formula	space group	system	theory	remark	principal ⁶⁹Ga hyperfine value (smallest in size) [MHz]	principal ⁶⁹Ga hyperfine value (middle in size) [MHz]	principal ⁶⁹Ga hyperfine value (largest in size) [MHz]
wurtzite GaN	P63mc	As on N's site next to As on N's site, charge +1, spin 1/2, about Cs symmetry, nucleus: Ga with 3 N at 1.92 to 1.93 Å and 1 As at 2.29 Å, 2.29 Å from the atom with the most spin, mean of 2 alike	HSE06	the isotropic part lacks core polarization	-23.2	-24.4	-27.0
zinc-blende GaAs	F-43m	zinc-gallium pair (ZnGa–GaAs), charge 0, spin 1/2, about Cs symmetry, nucleus: Ga with 1 Ga at 2.40 Å and 3 As at 2.44 to 2.49 Å, 2.4 Å from the atom with the most spin	HSE06	probably depends on the cell's size; rough, as it's sensitive to the k-mesh; the isotropic part lacks core polarization	-74.0	-74.4	-78.5
beta-Ga$_2$O$_3$	C2/m	titanium-aluminum pair (TiGa–AlGa), charge 0, spin 1/2, on the Ga site with 6 O at a mean 2.00 Å and the Ga site with 6 O at a mean 2.00 Å, about C1 symmetry, nucleus: Ga with 4 O at 1.83 to 1.86 Å, 3.46 Å from the atom with the most spin	HSE06	rough, as it's sensitive to the k-mesh; the isotropic part lacks core polarization	7.12	7.26	8.90